Calculations on C₄H₁₆B₅NO₁₁ [P1] with r2SCAN+D3(BJ) (remark: doubtful: the cell isn't fully relaxed) yield an electron effective mass of 0.71 electron masses.

With HSEsol, we obtain for Ne [Fm-3m] (remark: doubtful: the result may owe much to the strain of another method's geometry) an electron effective mass of 0.77 electron masses. When Ne (solid, Fm-3m) is measured, the electron mass is 0.5 m_e (from Wannier series of CH3I impurity, impurity exciton spectra).